DFT results

Q: What does r²SCAN give for TlMnCrS3 (P21/m)?
A: The electron density-of-states effective mass is 2.3 mₑ, the effective DOS N_c (T = 300 K) is 8.6e+19 per cm³, the ΔE to next CB (same spin) is 0.00 eV, the hole effective mass m_h* is 1.4 mₑ, the valence band DOS mass is 3.6 mₑ and the N_v at 300 K is 1.7e+20 per cm³.

Q: What does r²SCAN give for Ti5TaFe4 (P4/mmm) (remark: metallic, and in good metals electrons carry most of the heat)?
A: The bulk-to-shear modulus ratio is 1.98, the P-wave velocity V_P is 6.40 km s⁻¹, the shear wave velocity is 3.52 km s⁻¹, the Debye velocity is 3.92 km s⁻¹, the Θ_D is 488 K and the minimal lattice thermal conductivity (k_min) is 1.3 W/m·K.

Q: What does r²SCAN give for YPt2GaAl (I-4m2)?
A: The wavelength at the reflectance minimum is 430 nm and the dip reflectivity R_dip is 33 %.

Task: estimate the r²SCAN result for CaLa2Mg6 (P6/mmm).
Answer: interband contribution to ε_2 at 0.5 eV 91, interband contribution to ε_2 at 0.75 eV 65, interband contribution to ε_2 at 1 eV 41, interband contribution to ε_2 at 1.25 eV 25, interband contribution to ε_2 at 1.5 eV 22 and interband contribution to ε_2 at 2 eV 17